{"compound": "Y4AsTe3(100) slab", "space_group": "I4/mmm", "system": "15.0 Å thin film", "method": "rev-vdW-DF2", "work function [eV]": 3.3}
{"compound": "RuNi4Al5", "space_group": "C2/m", "method": "LDA", "density of states within about 0.2 eV of the Fermi level [states/eV per atom]": 0.481}
{"compound": "CaCu3Se3", "space_group": "R-3", "system": "Pb substituting for Ca, 1 in 4", "method": "r²SCAN", "substitution energy [eV]": 3.4}
{"compound": "Ba3Ta2TiO9", "space_group": "P-3m1", "system": "O-site S (S_O) (next to 2 Ta), 1 out of 27", "method": "HSE12s", "density of states within about 0.4 eV of the Fermi level [states/eV per atom]": 0.216}
{"compound": "V2MnPd8", "space_group": "C2/m", "method": "HSE06", "density of states within about 0.4 eV of the Fermi level [states/eV per atom]": 0.388, "spin polarisation near the Fermi level [%]": 21.04, "largest spin moment on one atom [μB]": 4.502}
{"compound": "ScSe2(001) slab", "space_group": "C2/m", "system": "15.7 Å thin film", "method": "LDA", "remark": "doubtful: it includes the strain energy of another functional's geometry", "surface energy [J/m²]": 0.5}
{"compound": "HfPt2", "system": "thin (101)-oriented layer, ~13 Å slab cut parallel to the {301} planes of the tetragonal parent structure", "method": "optB86b-vdW", "calculated band gap [eV]": 0.0}
{"compound": "ScCu4Sn", "space_group": "F-43m", "system": "Cu-site Li (Li_Cu), 1 out of 16", "method": "SevenNet-l3i5 (machine-learned potential)", "substitution energy [eV]": -0.1}
{"compound": "Al2InB3P3Sb3", "space_group": "P31m", "method": "PBEsol", "formation energy [eV per atom]": 0.0}
{"compound": "Mg14ZrNi", "space_group": "P-6m2", "method": "r²SCAN", "lattice constant a [Å]": 6.273, "lattice constant c [Å]": 9.959}
{"compound": "ordered TlBr0.8I0.2(100) slab", "space_group": "C2/m", "system": "6.8 Å thin film", "method": "AM05", "electron affinity [eV]": 3.0}
{"compound": "GdSnO", "space_group": "P4/nmm", "system": "neutral vacancy on the Gd sublattice (V_Gd), calculated in a cell of 24 atoms", "method": "PBEsol", "spin polarisation near the Fermi level [%]": -3.92, "net spin moment of the cell [μB]": 48.24, "largest spin moment on one atom [μB]": 6.806}